DFT results

## Rh2SrGeP (space group I4mm, tetragonal)
PET-OMAD-S (machine-learned potential) results
remark: without LO-TO splitting
highest Γ-point phonon frequency: 314 cm-1